Simulation summary

When MoOCl4* on O-precovered Mo(110), 6.2 O nm⁻² (1.12 nm² cell) is calculated with RPBE//rev-vdW-DF2 (remark: the same calculation in rev-vdW-DF2 missed its lab check on clean surfaces; an adsorbed state may be short-lived; it may split as it lands), the adsorption energy (negative if bound) is -2.58 eV and the change in adsorption energy from the clean surface (positive if weaker) is 1.31 eV. We ran rev-vdW-DF2 on H2O on Al-terminated θ-CuAl2(001) (remark: this method missed its lab check) and found that its adsorption energy (negative if bound) is -0.60 eV. When EtOH adsorbed on Si(100)-(2×1), with one NH2 and one H on each dimer, and every NH2 on the same side of the row (coverage 0.85 per nm², intact) is calculated with HSE06-D3//r2SCAN+rVV10 (remark: not checked against measurements), the adsorption energy (negative if bound) is -0.64 eV. We ran RPBE-D3//r2SCAN+rVV10 on HCl adsorbed on fluorinated β-Ga2O3(010), with 2.9 terminal F and 8.7 bridging F per nm² (coverage 0.73 per nm², intact) (remark: not checked against measurements; partly dissociated, with a bond stretched by over 18%; the surface is metastable, as it has a lower form) and found that its adsorption energy (negative if bound) is -0.67 eV. We ran RPBE-D3//r2SCAN+rVV10 on H2O2 adsorbed on the hydroxylated (10-10) surface of wurtzite ZnO carrying 3.0 terminal OH, 3.0 bridging OH and 3.0 H2O per nm² (coverage 0.75 per nm², intact) (remark: not checked against measurements) and found that its adsorption energy (negative if bound) is -0.68 eV. We ran vdW-DF2 on 3-hexyne adsorbed on TiN(111), with a full layer of O in the places of the next N (coverage 0.68 per nm², intact) (remark: not checked against measurements; an idealized termination; a bond of the surface opens) and found that its adsorption energy (negative if bound) is -1.15 eV. We ran r2SCAN+rVV10 on Et2O adsorbed on α-cristobalite SiO2(101) with 4.9 single silanols per nm² (coverage 0.61 per nm², intact) (remark: this method missed its lab check) and found that its adsorption energy (negative if bound) is -0.79 eV. We ran RPA+rSE@PBEsol//r2SCAN+rVV10 on HNMe2 adsorbed on hydroxylated monoclinic ZrO2(-111), with 4.5 bridging OH per nm² (coverage 0.75 per nm², intact) (remark: not checked against measurements) and found that its adsorption energy (negative if bound) is -1.42 eV. We ran rev-vdW-DF2 on SiH4 adsorbed on the Cu(111) surface (remark: this method missed its lab check) and found that its adsorption energy (negative if bound) is -0.28 eV. We ran rev-vdW-DF2 on CO2(ads) on clean Ru(0001) (coverage 0.99 per nm², intact) (remark: the same calculation in r2SCAN+rVV10 missed its lab check) and found that its adsorption energy (negative if bound) is -0.50 eV. We ran ωB97M-V//r2SCAN+rVV10 on SiMe4 adsorbed on amorphous HfO2 with 6.7 OH per nm² (coverage 0.84 per nm², intact) (remark: not checked against measurements; one small patch, and a learned potential made the glass) and found that its adsorption energy (negative if bound) is -0.72 eV. We ran rev-vdW-DF2//r2SCAN+rVV10 on Zr(NEtMe)4 adsorbed on bare α-Al2O3(0001) (coverage 0.73 per nm², intact) (remark: not checked against measurements) and found that its adsorption energy (negative if bound) is -5.68 eV. When H2 adsorbed on freestanding monolayer h-BN (coverage 0.74 per nm², intact) is calculated with r2SCAN+rVV10 (remark: not checked against measurements), the adsorption energy (negative if bound) is -0.04 eV. When Cl2 adsorbed on Ge(100)-(2×1), with one H on each dimer atom (coverage 0.78 per nm², intact) is calculated with RPBE-D3//r2SCAN+rVV10 (remark: not checked against measurements; at best metastable, as a reacted form is lower in r2SCAN+rVV10), the adsorption energy (negative if bound) is -0.29 eV. We ran CCSD(T)-corrected RPA+rSE//r2SCAN+rVV10 on pyridine adsorbed on β-Si3N4(0001) with 6.0 F and 6.0 NH per nm² (coverage 0.67 per nm², intact) (remark: not checked against measurements) and found that its adsorption energy (negative if bound) is -0.44 eV. We ran RPBE on NH on Ir(111) with one fcc-hollow O per four surface Ir atoms in a (2×2) arrangement (coverage 0.98 per nm², intact) (remark: not checked against measurements) and found that its adsorption energy (negative if bound) is -3.71 eV. When HCl adsorbed on Si-terminated tetragonal MoSi2(112) precovered with 8.1 Cl per nm² (1.24 nm² cell) is calculated with r2SCAN+rVV10//rev-vdW-DF2 (remark: the same calculation in rev-vdW-DF2 missed its lab check on clean surfaces; the surface itself rearranges; the layer rearranges into a lower form than its reference; may include a further rebuilding of the surface), the adsorption energy (negative if bound) is -0.20 eV and the change in adsorption energy from the clean surface (positive if weaker) is 0.09 eV. We ran optB88-vdW//rev-vdW-DF2 on surface-bound SiCl4 on silicon-terminated NiSi2(111) (remark: the same calculation in rev-vdW-DF2 missed its lab check) and found that its adsorption energy (negative if bound) is -0.52 eV and its formation energy (against HCl(g), SiH4(g) and H2(g)) is -3.77 eV. We ran optB88-vdW//rev-vdW-DF2 on Si2Cl6 adsorbed on Si-terminated CoSi2(111) precovered with 2.0 Co(Cp) per nm² (1.49 nm² cell) (remark: the same calculation in rev-vdW-DF2 missed its lab check on clean surfaces) and found that its adsorption energy (negative if bound) is -0.89 eV. When atomic S adsorbed on bare NiSi(010), in the setting Pnma, whose b is the shortest axis (coverage 0.89 per nm²) is calculated with vdW-DF2 (remark: not checked against measurements; the thin slab distorts; the surface is metastable, as it has a lower form; a bond of the surface opens), the adsorption energy (negative if bound) is -4.34 eV. When InMe3 adsorbed on bare C54-TiSi2(001) (coverage 0.64 per nm², intact) is calculated with r2SCAN+rVV10 (remark: not checked against measurements; the thin slab distorts; the surface is metastable, as it has a lower form; at best metastable, as a reacted form is lower in r2SCAN+rVV10), the adsorption energy (negative if bound) is -1.76 eV. We ran HSE06-D3//r2SCAN+rVV10 on the BF3 + clean bixbyite Y2O3(111) system (coverage 0.52 per nm², intact) (remark: not checked against measurements) and found that its adsorption energy (negative if bound) is -2.93 eV. When WF6(ads) on clean Ti(0001) (coverage 0.84 per nm², intact) is calculated with r2SCAN+rVV10 (remark: this method missed its lab check; partly dissociated, with a bond stretched by over 18%; the slab's magnetism is unchecked; the slab's magnetism is probably much exaggerated; at best metastable, as a reacted form is lower in r2SCAN+rVV10), the adsorption energy (negative if bound) is -3.16 eV. We ran r2SCAN+rVV10//rev-vdW-DF2 on Al(C2H5)3 coadsorbed with a pre-existing Cp adlayer (1.8 per nm²) on Al/Ni-terminated NiAl(110) (1.64 nm² cell) (remark: the same calculation in rev-vdW-DF2 missed its lab check on clean surfaces) and found that its adsorption energy (negative if bound) is -1.34 eV.